{"formula": "monoclinic LuAu2ScO4", "sg": "P2/m, no. 10", "xc": "r²SCAN", "electronic dielectric constant": 6.01, "frequency of the lowest Γ-point optical mode [cm^-1]": 37, "maximum zone-center phonon frequency with LO-TO splitting [cm^-1]": 680}
{"formula": "Ge3TeI2Br2", "sg": "P-3m1", "xc": "r²SCAN", "electronic dielectric constant": 9.72}
{"formula": "tetragonal cesium azide", "xc": "r²SCAN", "electronic dielectric constant": 2.54, "frequency of the lowest Γ-point optical mode [cm^-1]": 46, "maximum zone-center phonon frequency with LO-TO splitting [cm^-1]": 2142, "mean polar phonon frequency [cm^-1]": 101, "ionic contribution to the static dielectric constant": 3.1}
{"formula": "NaMgF3", "sg": "Pnma", "xc": "r²SCAN", "electronic dielectric constant": 1.90, "lowest optical phonon frequency [cm^-1]": 100, "maximum zone-center phonon frequency with LO-TO splitting [cm^-1]": 595, "vibrational frequency of sodium moving in phase with its own copies [cm^-1]": 197}
{"formula": "orthorhombic Bi(CO3)F", "sg": "Fdd2, no. 43", "xc": "HSE", "electronic dielectric constant": 2.24, "frequency of the lowest Γ-point optical mode [cm^-1]": -40, "maximum zone-center phonon frequency with LO-TO splitting [cm^-1]": 1583}
{"formula": "tetragonal BaLa2Se4", "sg": "I-42d, no. 122", "xc": "r²SCAN", "electronic dielectric constant": 7.45}
{"formula": "β-tellurium trioxide", "xc": "r²SCAN", "electronic dielectric constant": 4.53}
{"formula": "trigonal LaCeTaO6", "sg": "P321, no. 150", "xc": "r²SCAN", "electronic dielectric constant": 5.05, "frequency of the lowest Γ-point optical mode [cm^-1]": 37, "maximum zone-center phonon frequency with LO-TO splitting [cm^-1]": 748, "mean polar phonon frequency [cm^-1]": 90}
{"formula": "monoclinic CsAuSe4", "sg": "C2/m, no. 12", "xc": "r²SCAN", "electronic dielectric constant": 9.45}
{"formula": "orthorhombic Pb2CdF6", "sg": "Immm, no. 71", "xc": "r²SCAN", "electronic dielectric constant": 3.07, "frequency of the lowest Γ-point optical mode [cm^-1]": 58, "maximum zone-center phonon frequency with LO-TO splitting [cm^-1]": 365, "mean polar phonon frequency [cm^-1]": 128}
{"formula": "KGaS2", "sg": "R-3m", "xc": "r²SCAN", "electronic dielectric constant": 5.41, "frequency of the lowest Γ-point optical mode [cm^-1]": 98, "maximum zone-center phonon frequency with LO-TO splitting [cm^-1]": 339, "ω_min of the polar optical modes [cm^-1]": 98, "static birefringence": 1.65}
{"formula": "Tl2BeSiTe4", "sg": "I-42m", "xc": "r²SCAN", "electronic dielectric constant": 10.97}